Computed values

We ran PET-MAD on the Ti2Sn3 (010) surface (space group Cmce, #64) and found that its E_ads(CH4, molecular) (MLIP energies and geometries) is -0.32 eV.

When the Ca3Ni4As4 (013) surface (space group Immm, #71) is calculated with PET-MAD, the E_ads(CH4, molecular) (MLIP energies and geometries) is -0.31 eV.

When the RhSe2 (101) surface (space group Pnma, #62) is calculated with PET-MAD, the E_ads(CH4, molecular) (MLIP energies and geometries) is -0.20 eV.

We ran PET-MAD on the FePd8 (301) surface (space group I4/mmm, #139) and found that its E_ads(CH4, molecular) (MLIP energies and geometries) is -0.29 eV.